Computed values

## Ag2Y11Lu11O36 (P1, #1)
r2SCAN meta-GGA results
volume: 14.3 Å³/atom

## ordered In0.5Ga0.5Sn (I-42d, #122), face: (0 0 1)
r2SCAN+rVV10, with faces that a learned potential relaxed and DFT didn't results
formation energy of a 5 nm particle, from slabs that a learned potential relaxed and DFT didn't: 0.232 eV per atom

## Gd4Si3O12 (R3, #146)
r2SCAN+U ΔSCF results
Stokes shift of Ce³⁺: 0.32 eV

## cotunnite-type EuF2
r2SCAN meta-GGA results
remark: the magnetic order is undecided
largest atomic moment: 6.74 μB
magnetisation: 1.85 T
lead of parallel spins over the best other order: 0.0 meV per magnetic atom

## L12 PbPd3, (221) face
r2SCAN meta-GGA results
work function: 4.40 eV

## Al3AsS3 (Pc, #7)
r2SCAN+rVV10 results
formation energy: -1.04 eV/atom

## chalcopyrite-type CuPN2, (102) face
r2SCAN meta-GGA results
surface energy: 1.65 J/m2

## Al23LuB48 (R-3m, #166), (0001) face
r2SCAN meta-GGA results
surface energy: 1.36 J/m2

## Al2FeLi3O6 (C2/m, #12)
r2SCAN+U results
shear modulus: 99 GPa
Young's modulus: 242 GPa

## ordered Hf0.25Ti0.75O2 (P-1, #2)
HSE06 hybrid DFT results
theoretical least direct gap: 4.85 eV

## BiSn2Ba2 (Cmmm, #65), (061) face
r2SCAN+rVV10 results
remark: perhaps lowered by a distortion
surface energy: 0.50 J/m2

## CuTm6Sb2 (P-62m, #189), face: (0 0 1)
r2SCAN meta-GGA results
mean surface energy of the equilibrium shape: 1.08 J/m²
share of the equilibrium shape on its main form of face: 38 %
flatness of the equilibrium shape: 1
elongation of the equilibrium shape: 1.1
sphericity of the equilibrium shape: 0.97

## Ti5Si2N8 (P-3m1, #164)
r2SCAN meta-GGA results
volume: 9.9 Å³/atom

## β-WSi2, (0001) face
RPBE results
remark: on (0001), nearest to Si and W
barrier to splitting gaseous N2 in RPBE: 0.79 eV

## GaIrTaLi (F-43m, #216)
the study of doping limits (r2SCAN+rVV10, against HSE06's band edges) results
p-type doping limit above the valence-band top: -0.59 eV
n-type doping limit below the conduction-band bottom: 0.48 eV

## Nb4Ba3O13 (P4/mmm, #123)
r2SCAN meta-GGA results
density: 4.92 g/cm³
cohesive energy: 6.48 eV/atom